Simulation summary

| Compound | Symmetry | System | Theory | Remark | me* [m0] |
|---|---|---|---|---|---|
| hafnium oxide | P42/nmc, No. 137 | (001) biaxial strain, ε = +3% | r2SCAN | - | 0.73 |
| AuCuGa2O4 | P-6m2, No. 187 | - | PBEsol | doubtful: the gap is so narrow that the bands may be inverted | 0.43 |